Pt2AgCu (space group Fm-3m) / DFT (r2SCAN) / calculated band gap: 0.00 eV
Si₂CO₆ (space group C2), +2.4% uniaxial strain parallel to [010] / DFT (LDA) / maximum first-shell bond length around silicon: 1.640 Å / average transverse strain: -0.655 %
InGaAlP₃ (space group Imm2), -1% (001) biaxial strain / DFT-PBE / calculated lowest direct band-gap energy E_dir: 1.403 eV
ScGe₂SbS₅ (space group P3m1) / DFT (LDA) / volume per atom: 20.0 Å³/atom
InTe (space group P-6m2), +1.5% biaxial strain in the (0001) plane, other dimensions held / PBE+D3(BJ) (remark: without LO-TO splitting) / highest phonon wavenumber at q = 0 (without LO–TO splitting): 198 1/cm
BiVS₄ (space group P6̄m2), +2.4% uniaxial strain parallel to [112̄0] / PBE+D3(BJ) / average transverse strain: -1.199 %
rock-salt zirconium mononitride / DFT-PBEsol (remark: without LO-TO splitting) / highest phonon wavenumber at q = 0 (without LO–TO splitting): 500 1/cm
aluminium oxide (space group Pna2₁), -1.2% (010) biaxial strain / DFT (r2SCAN) / electron band mass: 0.40 m_e